First-principles data

GFN1-xTB (tight binding) run on Si₂GeC (space group P-4m2, tetragonal) finished: density of states within about 0.4 eV of the Fermi level = 0.112 states/eV per atom, shear modulus (Hill average) = 65.97 GPa, Young's modulus (Hill average) = 168.4 GPa, Poisson's ratio (Hill average) = 0.276, longitudinal speed of sound in a polycrystal = 7.714 km/s, transverse speed of sound in a polycrystal = 4.290 km/s